PBEsol+D3(BJ) gives Sr2CaMgO4 (I-4m2) an effective mass of electrons of 0.34 m_e.
r2SCAN meta-GGA predicts that CoNiGeSi3 (R3m) has a volume per atom of 13 Å3/atom.